{"compound": "ZnO", "system": "Pt_i center", "method": "r²SCAN", "closest platinum–oxygen distance, charge state +4 [Å]": 2.05, "closest platinum–oxygen distance, charge state +2 [Å]": 2.04}
{"compound": "anatase TiO2", "space_group": "I41/amd", "system": "Pt on Ti's site", "method": "r²SCAN", "closest platinum–oxygen distance, charge state +4 [Å]": 1.91, "off-centre displacement of the Pt atom at charge +4 [Å]": 0.01, "closest platinum–oxygen distance, charge state +3 [Å]": 1.92, "off-centre displacement of the Pt atom at charge +3 [Å]": 0.01, "closest platinum–oxygen distance, charge state +2 [Å]": 1.90, "off-centre displacement of the Pt atom at charge +2 [Å]": 0.07}
{"compound": "ZnInGaO4", "space_group": "R3m, rhombohedral", "system": "Pt_Zn center", "method": "HSE", "closest platinum–oxygen distance, charge state 0 [Å]": 2.02, "off-centre displacement of the Pt atom at charge 0 [Å]": 0.50}